DFT results

Ba2CuZn3Sn4 (space group P-4m2), neutral He interstitial, 30-atom cell, from the pure elements by r²SCAN+SOC (remark: doubtful: it includes the strain energy of another functional's geometry) -> defect formation enthalpy ΔHf 1.30 eV
Ta3V7Ge6 (tantalum vanadium germanide) (space group P-62m) by DFT-PBEsol -> density of states N(E) averaged over approximately EF ± 0.4 eV 0.728 states/eV per atom
AuAgIn intermetallic (space group I4mm), (110) face, 11.2 Å thick film by DFT-PBEsol (remark: doubtful) -> work function Φ 4.41 eV
BiGaO3 (bismuth gallium oxide) (space group P21/c), V_{O}^{×} (next to 2 Ga), 40-atom cell, μi = μi(pure element) by r²SCAN+D4 (remark: doubtful: it includes the strain energy of another functional's geometry) -> defect formation enthalpy ΔHf 4.49 eV
Y2ZnGe (yttrium zinc germanide) (space group C2/m) by DFT-PBEsol -> volume 21.5 Å³/atom
GeBi2Te4 (space group R-3m), Hg substituting for Bi, 1 in 8 by mBEEF (remark: doubtful: it includes the strain energy of another functional's geometry) -> substitution energy 0.74 eV
HfPd2Cu intermetallic (space group P4/mmm) by PET-OMat-S (machine-learned potential) -> volume 16.0 Å³/atom
ReMoS3Se (space group P2/m), sheet, 3 monolayers by rev-vdW-DF2 (remark: doubtful) -> work function Φ 4.54 eV